Computed values

| compound | method | remark | 200 °C forward rate constant, log10(k/s⁻¹) | 300 °C forward rate constant, log10(k/s⁻¹) | 400 °C forward rate constant, log10(k/s⁻¹) | 300 °C reverse rate constant per site at unit coverages, log10(k/s⁻¹) | log₁₀ of the surface reaction probability per collision from the gas phase at 300 °C |
|---|---|---|---|---|---|---|---|
| bond scission of adsorbed Al(CH$_2$CHCH$_2$)I$_2$ that gives AlI$_2$* and CH$_2$CHCH$_2$* on the Al-terminated (10$\bar{1}$1) surface of Ni$_2$Al$_3$ | harmonic transition-state theory on optB88-vdW//rev-vdW-DF2 | the same calculation in rev-vdW-DF2 missed its lab check on barriers; the barrier may be too low, as DFT didn't follow the whole path | 4.6 | 6.0 | 7.0 | 5.0 | 0.0 |